DFT results

We ran r2SCAN+rVV10 with HSE06 band edges on a Mg-on-Sr antisite defect in SrMg₂Bi₂ (P3̄m1, trigonal) (at the chemical potential limit most favorable to the defect) and found that its formation energy with Fermi level in mid gap is 0.30 eV.

When the (110) surface of AgCd₂InS₄ (I4̄2m, tetragonal) (outermost layer Cd₂S₂, subsurface AgInS₂, from the bulk band edges) is calculated with HSE06, the ionization potential is 6.53 eV.

When CuS₂Br (P2₁/c, monoclinic) is calculated with r2SCAN+rVV10, the layer thickness between outermost nuclei is 3.17 Å, the layer spacing in the crystal is 5.22 Å and the shortest contact between layers is 3.68 Å.

We ran r2SCAN+U on the (101) surface of rutile NiF₂ (outermost layer F, subsurface Ni) and found that its surface energy is 0.89 J/m².

When migration of the Gd vacancy in Gd₂Ti₂O₇ (Fd3̄m, cubic) (ion charge: 3, path: the easiest) is calculated with r2SCAN on a learned potential's paths, the migration barrier is 2.81 eV.

We ran r2SCAN on the (111) surface of YPdPt₂ (P4/mmm, tetragonal) (outermost layer YPdPt₂, subsurface YPdPt₂) and found that its outer atoms move out from slab middle (Pt) is -0.08 Å, its outer atoms move out from slab middle (Y) is 0.06 Å and its outer atoms move out from slab middle (Pd) is -0.02 Å.

When the (010) surface of ABW-type LiZnPO₄·H₂O (outermost layer LiO₂H, subsurface Zn, from the bulk band edges) is calculated with HSE06, the ionization potential is 8.36 eV.

When the (110) surface of BaSrAs₆ (Cm, monoclinic) (outermost layer half a layer of As, subsurface Ba and, on the other side, outermost layer half a layer of As, subsurface As and Sr) is calculated with r2SCAN+rVV10, the mean surface energy is 0.74 J/m² and the mean tensile surface stress averaged over directions is 0.8 N/m.

When the (011) surface of epsilon-Cu₃Sb (Pmmn, orthorhombic) (outermost layer Sb, subsurface Cu) is calculated with r2SCAN, the surface energy is 0.73 J/m².

We ran r2SCAN with HSE06 band edges on Mn substituting for Y in Y₃ONS₂ (C2/m, monoclinic) (Wyckoff 4i, x = 0.39, y = 0, z = 0.06, growth conditions giving the defect its lowest formation energy) and found that its formation energy with Fermi level in mid gap is 2.26 eV.

We ran r2SCAN on the (100) surface of Fe₈Al (I4/mmm, tetragonal) (outermost layer Fe₂Al, subsurface 3 Fe) and found that its work function is 3.77 eV.

When the (103) surface of Ruddlesden-Popper SrLa₂Al₂O₇ (outermost layer half a layer of Sr, subsurface O) is calculated with r2SCAN, the calculated gap at face is 3.08 eV.

We ran r2SCAN+rVV10 on the (001) surface of AgHg₂AlSe₄ (I4̄2m, tetragonal) (outermost layer half a layer of Hg, subsurface 2 Se, from the bulk band edges) and found that its ionization potential is 5.52 eV.

We ran r2SCAN on the (100) surface of VO(AsO₄) (Pnma, orthorhombic) (outermost layer O, subsurface O₂As) and found that its surface energy is 0.56 J/m².

We ran r2SCAN on Ho and Ti on each other's sites in HoTiGe (P4/nmm) (charge: 0) and found that its energy to exchange two nearby atoms is 1.64 eV.

We ran HSE06 on the (0001) surface of CdI2-type TiCl₂ (outermost layer Cl, subsurface Ti, from the bulk band edges) and found that its ionization potential is 5.44 eV.

We ran r2SCAN on the (112̄0) surface of MgMn₃Ru₃As₄ (P6̄m2, hexagonal) (outermost layer As, subsurface MnRu) and found that its surface energy is 1.52 J/m².

We ran HSE06 on a vacant As site in Ga₂₇As₂₆N (P1, triclinic) (Wyckoff position 1a (0.87, 0.5, 0.22)) and found that its transition level above valence band (+3/+1) is 0.03 eV, its transition level below conduction band (+3/+1) is 1.03 eV, its transition level above valence band (+1/-1) is 0.71 eV and its transition level below conduction band (+1/-1) is 0.36 eV.

We ran DD-RSH-CAM on O vacancy in kyanite (Al2SiO5) (P-1) (site 2i at 0.44 0.72 0.94) (remark: further charges may be stable) and found that its zero phonon line (electron capture at charge +1) is 5.06 eV, its relaxation energy (electron capture at charge +1) is 1.92 eV, its mean phonon energy (electron capture at charge +1) is 79 meV, its lower bound on the Huang Rhys factor (electron capture at charge +1) is 24.2, its classical barrier to nonradiative capture (electron capture at charge +1) is 1.29 eV and its emission peak if radiative (electron capture at charge +1) is 3.14 eV.

We ran r2SCAN on the (103) surface of anti-K2NiF4-type Ca₄P₂O (outermost layer half a layer of Ca, subsurface P, from the bulk band edges) and found that its electron affinity is 0.50 eV.

We ran r2SCAN on Hg2(AsO4)F (C2/c) and found that its energy above hull is 0.0 meV/atom, its cohesive energy is 3.09 eV/atom, its density is 7.54 g/cm³ and its formation energy with spin-orbit coupling is -1.070 eV/atom.

We ran r2SCAN on the (001) surface of LuPd₂Si₂ (I4/mmm, tetragonal) (outermost layer Lu, subsurface Si) and found that its work function is 3.06 eV.

When a neutral vacant O site in pyrochlore Y₂Ti₂O₇ (Fd3̄m, cubic) (at (0.42, 0.12, 0.12), Wyckoff 48f, μ_O at the O-rich limit) is calculated with r2SCAN, the defect formation energy is 5.53 eV.

We ran r2SCAN with HSE06 band edges on Al substituting for Zn in CdZn₃O₄ (Pmn2₁, orthorhombic) (2a position (0, 0.82, 0.5), optimal growth conditions for forming this defect) (remark: further charges may be stable; Its formation energy is below zero at every Fermi level, so either the crystal takes up this defect in bulk, or a competing phase that would limit it isn't listed) and found that its formation energy with Fermi level in mid gap is -1.08 eV.